Computed values

We ran r2SCAN on SiC (F-43m, #216) (in shear on (001) along [110], other stresses relaxed) and found that its distance between the Si-C neighbours that the load stretches most (at 17.5% shear strain) is 2.019 Å, its distance between the Si-C neighbours that the load stretches most (at 21% shear strain) is 2.059 Å, its distance between the Si-C neighbours that the load stretches most (at 24.5% shear strain) is 2.111 Å, its distance between the Si-C neighbours that the load stretches most (at 28% shear strain) is 2.196 Å, its distance between the Si-C neighbours that the load stretches most (at 28.5% shear strain) is 2.208 Å and its distance between the Si-C neighbours that the load stretches most (at 28.9% shear strain) is 2.228 Å.